{"compound": "ruthenium interstitial in amorphous ZrSiO4", "system": "charge state 0, averaged over cells", "method": "r2SCAN meta-GGA", "remark": "a learned potential made the glass", "q_Bader(Ru) at the starting point of migration [e]": 0.40, "net magnetic moment (spin) before the hop [μ_B]": 0.0, "distance from Ru to its nearest atom at the start of migration [Å]": 2.08, "lattice strain energy of the amorphous network before the migration jump [eV]": 1.63}